At the PBEsol level, tetragonal Ca6PAsCl6 (P4/mmm, #123) (remark: without LO-TO splitting) shows a highest Γ-point phonon frequency of 295 1/cm.